With BEEF-vdW, we obtain for Ti₂MoC₂ [P6̄m2] a DOS within ~0.2 eV of EF of 0.454 states/eV per atom.